Computed values

r2SCAN on PBEsol geometries gives bromine atoms randomly occupying tantalum lattice sites in Ta [Im-3m] (defect-to-lattice-site ratio 6.0:100) an approximate Ta share of the projected DOS at the Fermi level of 99 % and an approximate Br share of the projected DOS at the Fermi level of 1 %. r2SCAN on PBEsol geometries predicts that chlorine atoms randomly occupying tungsten lattice sites in W [Im-3m] (defect-to-lattice-site ratio 12.0:100) (remark: the lattice partly rebuilt itself on relaxing) has an approximate W share of the projected DOS at the Fermi level of 97 % and an approximate Cl share of the projected DOS at the Fermi level of 3 %.